Computed values

Q: What does r²SCAN+rVV10 give for a Lu-on-Ta substitution in θ-TaN (1-in-18 replacement)?
A: The substitution energy E_sub is 1.06 eV.

Task: estimate the HSE06 result for the (110) surface plane of MoGeSi (No. 123) (9.2 Å thin film).
Answer: work function Φ 4.24 eV

Q: What does r2SCAN give for UOSe (No. 129)?
A: The highest spin magnetic moment among all atomic sites is 2.071 μB.
In experiments on UOSe (P4/nmm), the ordered moment is 2.2 μB (for U, 4.2 K).

Q: What does HSE06 give for the (110) surface plane of LaCoPdP2 (No. 129) (8.2 Å thin film) (remark: doubtful: it includes the strain energy of another functional's geometry)?
A: The surface energy σ is 1.38 J m-2.

Task: estimate the rVV10 result for neutral antisite Pt on the S sublattice (site 6 of 6) in HfNbPtS6 (No. 156) (36-atom simulation cell).
Answer: near-Fermi-level density of states (DOS, window half-width ≈ 0.4 eV) 0.302 states/eV per atom

Q: What does HSE06 give for the (11-20) surface plane of Y2LuScO6 (No. 187) (5.4 Å thin film)?
A: The CBM depth below vacuum is 1.47 eV.

Q: What does PET-MAD-S 1.6+D3(BJ) (machine-learned potential) give for ZrS3 (No. 11)?
A: The volume is 20.8 Å³/atom.

Task: estimate the r2SCAN result for a (100) film of RhPt5 (about 10 Å thick, with Ni for the outermost Pt).
Answer: net magnetization 0.70 μ_B/atom

Task: estimate the LDA (VWN) result for the (111) surface of L12 AgCu3 (Pm-3m) (8.6 Å film) (remark: doubtful: it includes the strain energy of another functional's geometry).
Answer: surface energy σ 1.51 J m-2

Task: estimate the BEEF-vdW result for a H-on-O substitution (5-fold site) in Ca5Ir3O12 (No. 189) (1-in-24 replacement) (remark: doubtful: it includes the strain energy of another functional's geometry).
Answer: substitution energy E_sub 2.40 eV

Q: What does LDA give for a Cu-on-Ni substitution (site 3 of 4) in Fe2CoPt7Ni4 (No. 99) (25% Cu-doped)?
A: The near-Fermi-level density of states (DOS, window half-width ≈ 0.4 eV) is 1.304 states/eV per atom, the near-E_F spin polarization is -22.21 %, the net spin magnetization integrated over the cell is 10.58 μB and the highest spin magnetic moment among all atomic sites is 2.696 μB.

Task: estimate the HSE06 result for a Ga-on-B substitution in Sc2Rh4Cu2B (No. 139) (1-in-4 replacement).
Answer: substitution energy E_sub 1.99 eV